Simulation summary

HfFeAl<sub>5</sub> (space group P4/mmm)
functional: HSE06
theoretical band gap E<sub>g</sub>: 0.00 eV

LaNi (space group Cmcm)
functional: HISS
remark: doubtful: it relaxed to a cell whose proportions differ from the given one's by over 8%
theoretical band gap E<sub>g</sub>: 0.00 eV
experimental value: band gap 0 eV (a metal, no gap)

Sn<sub>3</sub>Zr<sub>2</sub>SSe<sub>9</sub> (space group P3m1)
functional: GW (G₀W₀@HSE06)
theoretical band gap E<sub>g</sub>: 1.11 eV

CuAgGa<sub>2</sub>Se<sub>4</sub> (space group Fmm2)
functional: HSE06
theoretical band gap E<sub>g</sub>: 0.83 eV

Cd<sub>2</sub>NiC<sub>10</sub>N<sub>4</sub>O<sub>8</sub>H<sub>14</sub>Cl<sub>4</sub> (space group P-1)
functional: DSH
remark: doubtful: the run may have ended in a false, metastable or unconverged electronic or spin state
theoretical band gap E<sub>g</sub>: 6.18 eV

PtCo3Ni (space group R3m), +1.5% uniaxial strain along [010], other dimensions held
functional: HSEsol
theoretical band gap E<sub>g</sub>: 0.00 eV

Sr2GeO4 (space group P21/c)
functional: HSE06
theoretical band gap E<sub>g</sub>: 5.50 eV

InAl5P2As4 (space group P3m1), -1% biaxial strain in the (0001) plane
functional: HSE06
theoretical band gap E<sub>g</sub>: 1.26 eV